First-principles data

When Cd3SnO in Pm-3m (on the lattice of Ca3SnO) is calculated with AM05, the D(E) averaged from about 0.2 eV below to about 0.2 eV above EF is 0.451 states/eV per atom. When La3In2Ge4 in C2/m is calculated with EV93, the D(E) averaged from about 0.2 eV below to about 0.2 eV above EF is 0.465 states/eV per atom. We ran r²SCAN on NbRh5 in #65 ((010)-plane biaxial strain: -0.8%) and found that its D(E) averaged from about 0.2 eV below to about 0.2 eV above EF is 0.763 states/eV per atom, its energy difference ΔE with respect to the unstrained lattice is 2.717 meV per atom and its average in-plane stress (σxx + σyy)/2 (tensile > 0) is -3.551 GPa. When rutile-type IrO2 (+6.75% shear deformation between [110] and [001]) is calculated with r²SCAN, the D(E) averaged from about 0.2 eV below to about 0.2 eV above EF is 0.481 states/eV per atom, the energy difference ΔE with respect to the unstrained lattice is 17.64 meV per atom and the τ_shear is 7.871 GPa. We ran r²SCAN on LaZrN2 in #166 and found that its D(E) averaged from about 0.2 eV below to about 0.2 eV above EF is 0.265 states/eV per atom and its average band velocity magnitude at EF is 7.433 10⁵ m/s. We ran MN15-L on BaPt4Ag in #216 and found that its D(E) averaged from about 0.2 eV below to about 0.2 eV above EF is 0.474 states/eV per atom. When Mo3Ge in Pm-3m is calculated with HSE06, the D(E) averaged from about 0.2 eV below to about 0.2 eV above EF is 0.519 states/eV per atom and the average band velocity magnitude at EF is 6.302 10⁵ m/s. When SnHf2S5Te in #156 is calculated with rMS-RPBEl, the D(E) averaged from about 0.2 eV below to about 0.2 eV above EF is 0.313 states/eV per atom. When Ti3AsO2 in #164 is calculated with r²SCAN, the D(E) averaged from about 0.2 eV below to about 0.2 eV above EF is 0.785 states/eV per atom. When CoGaAl2 in #63 is calculated with optB88-vdW, the D(E) averaged from about 0.2 eV below to about 0.2 eV above EF is 0.384 states/eV per atom. We ran r2SCAN+rVV10 on VTaCTe2 in P3m1 and found that its D(E) averaged from about 0.2 eV below to about 0.2 eV above EF is 0.324 states/eV per atom. We ran GGA-PBEsol on CuHf in #221 and found that its D(E) averaged from about 0.2 eV below to about 0.2 eV above EF is 1.441 states/eV per atom, its average band velocity magnitude at EF is 2.593 10⁵ m/s, its spin polarisation in the vicinity of the Fermi level is 1.24 %, its largest local magnetic moment (spin contribution) is 0.067 μ_B, its arithmetic mean of the Voigt and Reuss shear moduli is 29.40 GPa and its Young's modulus (Voigt–Reuss–Hill average) is 82.51 GPa. When CoPd4Ni2Ag in #99 (keeping the CoPd4Ni2Cu lattice) is calculated with r²SCAN, the D(E) averaged from about 0.2 eV below to about 0.2 eV above EF is 0.897 states/eV per atom, the spin polarisation in the vicinity of the Fermi level is -68.17 % and the largest local magnetic moment (spin contribution) is 2.171 μ_B. We ran BLYP on MoIr3 in #194 ((0001)-plane biaxial strain: -1%) (remark: doubtful: the average over energy may be far from the value at the Fermi level itself, and can even change the other way) and found that its D(E) averaged from about 0.2 eV below to about 0.2 eV above EF is 0.621 states/eV per atom. When Zr4Pt2NiPd in Pm (-0.8% biaxial strain in the (001) plane) is calculated with HSE06, the D(E) averaged from about 0.2 eV below to about 0.2 eV above EF is 0.524 states/eV per atom, the energy difference ΔE with respect to the unstrained lattice is 1.167 meV per atom and the average in-plane stress (σxx + σyy)/2 (tensile > 0) is -1.348 GPa. When NbMnC in #189 (keeping the HfMnC lattice) is calculated with TM, the D(E) averaged from about 0.2 eV below to about 0.2 eV above EF is 0.656 states/eV per atom. We ran SCAN on AgCd in Pm-3m (+0.75% biaxial strain in the (001) plane) and found that its D(E) averaged from about 0.2 eV below to about 0.2 eV above EF is 0.247 states/eV per atom, its average band velocity magnitude at EF is 15.71 10⁵ m/s, its energy difference ΔE with respect to the unstrained lattice is 0.583 meV per atom and its average in-plane stress (σxx + σyy)/2 (tensile > 0) is 0.596 GPa. We ran r²SCAN on La4SbP2Se in #10 (keeping the La4AsP2Se lattice) and found that its D(E) averaged from about 0.2 eV below to about 0.2 eV above EF is 0.290 states/eV per atom. When Cu2In3Au2 in C2/m is calculated with r²SCAN, the D(E) averaged from about 0.2 eV below to about 0.2 eV above EF is 0.312 states/eV per atom. When Ir2Co3PtAl2 in #47 ((001)-plane biaxial strain: -1%) is calculated with HSE06, the D(E) averaged from about 0.2 eV below to about 0.2 eV above EF is 0.252 states/eV per atom, the spin polarisation in the vicinity of the Fermi level is -24.21 % and the largest local magnetic moment (spin contribution) is 2.146 μ_B. We ran LDA on PdNiInSn in #99 (-2.4% [001] uniaxial strain) and found that its D(E) averaged from about 0.2 eV below to about 0.2 eV above EF is 0.381 states/eV per atom and its average band velocity magnitude at EF is 6.656 10⁵ m/s. When V3GaN in #63 is calculated with LDA, the D(E) averaged from about 0.2 eV below to about 0.2 eV above EF is 0.825 states/eV per atom. When V2Se in #129 (+0.8% [001] uniaxial strain) is calculated with HSE06+D3(BJ), the D(E) averaged from about 0.2 eV below to about 0.2 eV above EF is 0.460 states/eV per atom. When Rh2Pd3 in R-3m (+1.6% uniaxial strain along [1-100], other dimensions held) is calculated with r²SCAN, the D(E) averaged from about 0.2 eV below to about 0.2 eV above EF is 1.679 states/eV per atom, the energy difference ΔE with respect to the unstrained lattice is 3.575 meV per atom and the uniaxial stress (+ tensile, − compressive) is 5.082 GPa.